Calculated properties

## TiN(001) in contact with Al-terminated Nb2AlC(0001) (211 MAX type)
r2SCAN+rVV10 results
ideal work of separation: 1.81 J/m^2
W_ad (capped at 2γ_metal): 1.81 J/m^2
contact angle θ: 89 deg
metal–substrate distance: 2.11 Å

## P-3m1 CaMg2N2(0001) on Fm-3m SrO(100)
r2SCAN+rVV10 results
ideal work of separation: 0.60 J/m^2
shortest nearest-neighbor distance across the interface: 2.01 Å
interface dipole: 1.38 eV

## film of NiS(11-20) [R3m] on Te(10-10) [P3_121]
r2SCAN+rVV10 results
remark: this method failed a lab check: work of separation
ideal work of separation: 0.46 J/m^2

## Rh(111) on BaO(001) (rock salt structure)
r2SCAN+rVV10 results
remark: this method failed a lab check: a work of adhesion's change between two substrates
ideal work of separation: 1.10 J/m^2
W_ad (capped at 2γ_metal): 1.10 J/m^2
contact angle θ: 126 deg

## film of La2Si2O7(001) [P2_1/c] on CaGeN2(101) [I-42d]
r2SCAN+rVV10 results
ideal work of separation: 2.40 J/m^2
shortest nearest-neighbor distance across the interface: 1.91 Å
interface dipole: 0.46 eV

## film of AuSn4(010) [Ccce] on Ba2ZrO4(001) [I4/mmm]
r2SCAN+rVV10 results
remark: this method failed a lab check: work of separation
ideal work of separation: 0.70 J/m^2

## film of ZrO2(001) [P4_2/nmc] on 4H SiC(11-20)
r2SCAN+rVV10 results
ideal work of separation: 3.77 J/m^2
shortest nearest-neighbor distance across the interface: 1.67 Å
interface dipole: -0.26 eV

## film of YSi2(10-10) [P6/mmm] on Zr(0001) [P6_3/mmc]
r2SCAN+rVV10 results
ideal work of separation: 3.47 J/m^2
shortest nearest-neighbor distance across the interface: 2.62 Å
interfacial contact potential: 0.21 eV

## Pm-3m ErMg(110) on F-43m BP(110)
r2SCAN+rVV10 results
remark: this method failed a lab check: work of separation
ideal work of separation: 2.97 J/m^2

## film of RuO2(100) [P4_2/mnm] on Sc2O2S(0001) [P6_3/mmc]
r2SCAN+rVV10 results
remark: this method failed a lab check: work of separation
ideal work of separation: 1.45 J/m^2

## film of SrP(10-10) [P-62m] on ScAlN2(010) [Pmc2_1] [wurtzite (10-10)]
r2SCAN+rVV10 results
ideal work of separation: 1.69 J/m^2
shortest nearest-neighbor distance across the interface: 2.55 Å
interface dipole: 0.21 eV

## film of Ru2Si(010) [Pnma] on Mo(110) [Im-3m]
r2SCAN+rVV10 results
ideal work of separation: 5.83 J/m^2
shortest nearest-neighbor distance across the interface: 2.53 Å
interfacial contact potential: 0.15 eV

## film of Ti5Si3(10-10) [P6_3/mcm] on CrB(010) [Cmcm]
r2SCAN+rVV10 results
ideal work of separation: 5.32 J/m^2
shortest nearest-neighbor distance across the interface: 2.36 Å
interfacial contact potential: -0.61 eV

## film of BaTiO3(11-20) [R3m] on YScO3(001) [Pnma]
r2SCAN+rVV10 results
ideal work of separation: 2.73 J/m^2
shortest nearest-neighbor distance across the interface: 2.05 Å
interface dipole: -0.23 eV

## Fm-3m ErSb(100) on I4/mcm CoSn2(101)
r2SCAN+rVV10 results
ideal work of separation: 0.91 J/m^2
shortest nearest-neighbor distance across the interface: 2.65 Å
interfacial contact potential: -0.25 eV

## I4/mmm Mn2Au(001) on Cmc21 Ca3Ti2O7(100)
r2SCAN+rVV10 results
remark: this method failed a lab check: work of separation
ideal work of separation: 1.20 J/m^2

## film of BiTi8O7(010) [Cmmm] on ZrTe(10-10) [P-6m2]
r2SCAN+rVV10 results
ideal work of separation: 0.72 J/m^2
shortest nearest-neighbor distance across the interface: 3.06 Å
interfacial contact potential: -1.29 eV

## film of PbSe(100) [Fm-3m] on TbN(100) [Fm-3m]
r2SCAN+rVV10 results
ideal work of separation: 0.71 J/m^2
shortest nearest-neighbor distance across the interface: 2.44 Å
interface dipole: 0.82 eV

## film of ZnSiAs2(110) [I-42d] on CuGaSe2(110) [I-42d]
r2SCAN+rVV10 results
work of separation W_sep: 1.45 J/m^2
distance between the closest film and substrate atoms: 2.35 Å
interface dipole: 0.05 eV

## film of K2Pt(110) [Fm-3m] on Cs2PbCl6(110) [Fm-3m]
r2SCAN+rVV10 results
ideal work of separation: 1.44 J/m^2
shortest nearest-neighbor distance across the interface: 2.25 Å
interface dipole: -2.42 eV

## Pm-3m TmTl(111) on Cmc21 MoP2(010)
r2SCAN+rVV10 results
ideal work of separation: 2.72 J/m^2
shortest nearest-neighbor distance across the interface: 2.54 Å
interfacial contact potential: -1.95 eV

## film of PdS2(001) [Pbca] on Sb2Se3(100) [Pnma]
r2SCAN+rVV10 results
ideal work of separation: 0.29 J/m^2
shortest nearest-neighbor distance across the interface: 3.26 Å
interface dipole: 0.07 eV

## Fm-3m LiI(110) on P2/c ScTaO4(110)
r2SCAN+rVV10 results
ideal work of separation: 0.59 J/m^2
shortest nearest-neighbor distance across the interface: 1.87 Å
interface dipole: 0.45 eV

## film of Ag2O3(010) [Fdd2] on GeSe(001) [Pnma]
r2SCAN+rVV10 results
ideal work of separation: 3.29 J/m^2
shortest nearest-neighbor distance across the interface: 1.74 Å
interface dipole: 1.58 eV

## film of Sr4As2O(001) [I4/mmm] on AlF3(01-12) [R-3c]
r2SCAN+rVV10 results
ideal work of separation: 0.65 J/m^2
shortest nearest-neighbor distance across the interface: 2.36 Å
interface dipole: -0.78 eV

## film of NiS(11-20) [R3m] on CrO2(100) [P4_2/mnm]
r2SCAN+rVV10 results
ideal work of separation: 0.90 J/m^2
shortest nearest-neighbor distance across the interface: 1.58 Å
interfacial contact potential: -1.12 eV

## film of ZrB12(110) [Fm-3m] on WC(10-10) [P-6m2]
r2SCAN+rVV10 results
ideal work of separation: 4.46 J/m^2
shortest nearest-neighbor distance across the interface: 1.58 Å
interfacial contact potential: -0.28 eV

## Pnnm FeSe2(010) on P63/m AcBr3(11-20)
r2SCAN+rVV10 results
ideal work of separation: 0.39 J/m^2
shortest nearest-neighbor distance across the interface: 2.48 Å
interface dipole: 1.00 eV

## film of PrN(100) [Fm-3m] on CaMoO4(001) [I4_1/a]
r2SCAN+rVV10 results
ideal work of separation: 0.81 J/m^2
shortest nearest-neighbor distance across the interface: 2.59 Å
interface dipole: -0.46 eV

## film of NbP(101) [I4_1md] on B4C(010) [Cm]
r2SCAN+rVV10 results
remark: this method failed a lab check: work of separation
ideal work of separation: 3.20 J/m^2

## film of Rb2PbCl6(111) [Fm-3m] on MoTe2(0001) [P6_3/mmc]
r2SCAN+rVV10 results
ideal work of separation: 0.29 J/m^2
shortest nearest-neighbor distance across the interface: 3.76 Å
interface dipole: 0.79 eV

## film of CeO2(111) [Fm-3m] on YCuS2(001) [Pnma]
r2SCAN+rVV10 results
ideal work of separation: 0.60 J/m^2
shortest nearest-neighbor distance across the interface: 1.92 Å
interface dipole: -0.03 eV